| Compound | System | Theory | Remark | Difference of the Hf 4f binding energy from that of gaseous HfF4 (the solid's counted from the Fermi level, and the gas's from the vacuum level) [eV] |
|---|---|---|---|---|
| amorphous HfO2 between TiN(001) electrodes with 5.2 more O per nm² | Hf atom (bonded to 5 O at 1.99 to 2.09 Å; 3.5 Å into the amorphous HfO2 from the electrode's outer plane) in a stack | r2SCAN ΔSCF | atoms' shifts narrowly missed their lab check; one small model of the interface; the stack has a lower, rebuilt form; the oxide's binding energies are probably too high | -8.76 |